First-principles data

We ran ωB97X-D3(BJ) on the gas-phase abstraction SiH2Cl2 + H → SiH2Cl + HCl and found that its H-Cl distance (new bond in the second product) is 1.28 Å and its H-Cl Mayer bond order (new bond in the second product) is 0.99.
When the reactant complex for WCl5 + SiH(OSiH3)3 → W(Si(OSiH3)3)Cl4 + HCl in the gas phase (doublet; second reactant: a molecular model of a hydride; surface modeled: silica) is calculated with ωB97X-D3(BJ), the H-Cl distance (bond that the reaction forms) is 2.87 Å and the H-Cl Mayer bond order (bond that the reaction forms) is 0.00.
We ran ωB97X-D3(BJ) on the transition state of the gas-phase protolysis MoOCl3 + HI → MoOCl2I + HCl (doublet path) and found that its H-Cl distance (forming bond) is 1.72 Å and its H-Cl Mayer bond order (forming bond) is 0.29.
We ran ωB97X-D3(BJ) on the prereaction complex for gas-phase formation of Rh(CH3O)Cl2 and HCl from RhCl3 and CH3OH by protonolysis (singlet) and found that its H-Cl distance (bond that the reaction forms) is 2.45 Å and its H-Cl Mayer bond order (bond that the reaction forms) is 0.05.
When the transition state of the gas-phase reaction HfCpCl3 + Si(OH)(CH3)(OSiH3)2 → Hf(OSi(CH3)(OSiH3)2)CpCl2 + HCl (singlet path; second reactant: a molecular model of a silanol beside a methyl; surface modeled: a low-k organosilicate) is calculated with ωB97X-D3(BJ), the H-Cl distance (forming bond) is 1.39 Å and the H-Cl Mayer bond order (forming bond) is 0.72.
When the gas-phase reaction AlCl3 + HI → AlCl2I + HCl is calculated with ωB97X-D3(BJ), the H-Cl distance (new bond in the second product) is 1.28 Å and the H-Cl Mayer bond order (new bond in the second product) is 0.99.
We ran ωB97X-D3(BJ) on the gas-phase complex formed between TaCl5 and (CH3)3CNH2 before protolysis releases HCl and leaves Ta((CH3)3CNH)Cl4 (singlet) and found that its H-Cl distance (bond that the reaction forms) is 2.74 Å and its H-Cl Mayer bond order (bond that the reaction forms) is 0.00.
When the prereaction complex for gas-phase formation of RhI(CO)2 and HCl from RhCl(CO)2 and HI by protonolysis (singlet) is calculated with ωB97X-D3(BJ), the H-Cl distance (bond that the reaction forms) is 2.58 Å and the H-Cl Mayer bond order (bond that the reaction forms) is 0.04.
When the transition state of the gas-phase reaction SiCl(CH3)3 + Si(NH2)(OSiH3)3 → Si(CH3)3(NHSi(OSiH3)3) + HCl (singlet path, step 2 of 2; second reactant: a molecular model of an amino group on oxide; surface modeled: silicon oxynitride) is calculated with ωB97X-D3(BJ), the H-Cl distance (bond that the reaction forms) is 1.51 Å and the H-Cl Mayer bond order (bond that the reaction forms) is 0.63.
We ran ωB97X-D3(BJ) on the gas-phase addition MoO2(acac)2 + HCl → MoO(acac)2(OH)Cl (acac: acetylacetonate) and found that its H-Cl distance (broken bond, in the product) is 3.81 Å, its H-Cl Mayer bond order (broken bond, in the product) is 0.00, its Mo-Cl distance (new bond in the product) is 2.31 Å, its Mo-Cl Mayer bond order (new bond in the product) is 1.04, its H-O distance (new bond in the product) is 1.02 Å and its H-O Mayer bond order (new bond in the product) is 0.83.
When the transition state of the gas-phase reaction SiCl(CH3)3 + B(OH)(OSiH3)2 → Si(CH3)3(OB(OSiH3)2) + HCl (singlet path; second reactant: a molecular model of boron's hydroxyl; surface modeled: silica) is calculated with ωB97X-D3(BJ), the H-Cl distance (forming bond) is 1.96 Å and the H-Cl Mayer bond order (forming bond) is 0.18.
When the transition structure for the gas-phase conversion of MoO2Cl2 and C6H5OH into MoO2(OC6H5)Cl and HCl (singlet path; second reactant: a molecular model of a phenolic hydroxyl; surface modeled: an oxidised carbon mask, or a resist) is calculated with ωB97X-D3(BJ), the H-Cl distance (forming bond) is 1.47 Å and the H-Cl Mayer bond order (forming bond) is 0.61.
When the reactant complex of the gas-phase protolysis CuCl + (CH3)3CNH2 → Cu((CH3)3CNH) + HCl (singlet) is calculated with ωB97X-D3(BJ), the H-Cl distance (bond that the reaction forms) is 4.50 Å and the H-Cl Mayer bond order (bond that the reaction forms) is 0.00.
We ran ωB97X-V on the transition state of the gas-phase reaction MoCl5 + SiH3NHSiH3 → Mo(N(SiH3)2)Cl4 + HCl (doublet path; second reactant: a molecular model of an imide bridge; surface modeled: silicon nitride) and found that its H-Cl distance (forming bond) is 1.45 Å and its H-Cl Mayer bond order (forming bond) is 0.65.
When the product complex for the gas-phase protonolysis reaction InCl3 + HI → InCl2I + HCl (singlet) is calculated with ωB97X-D3(BJ), the H-Cl distance (bond that the reaction forms) is 1.29 Å and the H-Cl Mayer bond order (bond that the reaction forms) is 0.93.
When the gas-phase reaction HCl + cyclo[CH2SiH2CH2SiH2] → CH3SiH2CH2SiH2Cl (second reactant: a molecular model of a carbosilane ring of two Si; surface modeled: a low-k organosilicate) is calculated with ωB97X-D3(BJ), the H-Cl distance (reacting bond in the first reactant) is 1.28 Å, the H-Cl Mayer bond order (reacting bond in the first reactant) is 0.99, the Si-C distance (reacting bond in the second reactant) is 1.89 Å, the Si-C Mayer bond order (reacting bond in the second reactant) is 1.03 and the Hirshfeld charge on the Si at the reaction site in the second reactant is 0.34 e.
We ran ωB97X-D3(BJ) on the reactant complex of the gas-phase protolysis MoCl5 + (CH3)3CNH2 → Mo((CH3)3CNH)Cl4 + HCl (doublet) and found that its H-Cl distance (bond that the reaction forms) is 2.63 Å and its H-Cl Mayer bond order (bond that the reaction forms) is 0.00.
We ran ωB97X-D3(BJ) on the transition state of the gas-phase reaction MoOCl4 + Si(OOH)(OSiH3)3 → MoO(OOSi(OSiH3)3)Cl3 + HCl (singlet path; second reactant: a molecular model of a hydroperoxide; surface modeled: silica) and found that its H-Cl distance (forming bond) is 1.52 Å and its H-Cl Mayer bond order (forming bond) is 0.56.
We ran ωB97X-D3(BJ) on the product complex of the gas-phase silylation RhCl3 + SiH4 → Rh(SiH3)Cl2 + HCl (singlet) and found that its H-Cl distance (bond that the reaction forms) is 1.30 Å and its H-Cl Mayer bond order (bond that the reaction forms) is 0.89.
When the transition state of the gas-phase protolysis HfCl4 + HCOOH → Hf(HCOO)Cl3 + HCl (singlet path) is calculated with ωB97X-D3(BJ), the H-Cl distance (forming bond) is 1.31 Å and the H-Cl Mayer bond order (forming bond) is 0.89.
We ran ωB97X-V on the TS structure for the gas-phase reaction between WCl5 and SiH3NHSiH3 forming W(N(SiH3)2)Cl4 with loss of HCl (doublet path; second reactant: a molecular model of an imide bridge; surface modeled: silicon nitride) and found that its H-Cl distance (forming bond) is 1.44 Å and its H-Cl Mayer bond order (forming bond) is 0.66.
When the first-order saddle point on the gas-phase protolysis pathway from TiCl4 + HI to TiCl3I + HCl (singlet path) is calculated with ωB97X-D3(BJ), the H-Cl distance (forming bond) is 1.58 Å and the H-Cl Mayer bond order (forming bond) is 0.41.
We ran ωB97X-D3(BJ) on the gas-phase silyl-transfer TS leading from the reactants InCl3 and SiH2Cl2 to the products In(SiHCl2)Cl2 and HCl (singlet path) and found that its H-Cl distance (forming bond) is 1.59 Å and its H-Cl Mayer bond order (forming bond) is 0.45.
We ran ωB97X-D3(BJ) on the transition state of the gas-phase reaction HfCpCl3 + Si(OOH)(OSiH3)3 → Hf(OOSi(OSiH3)3)CpCl2 + HCl (singlet path; second reactant: a molecular model of a hydroperoxide; surface modeled: silica) (remark: another of the model's groups binds in the highest saddle, which may lie too low) and found that its H-Cl distance (forming bond) is 1.42 Å and its H-Cl Mayer bond order (forming bond) is 0.69.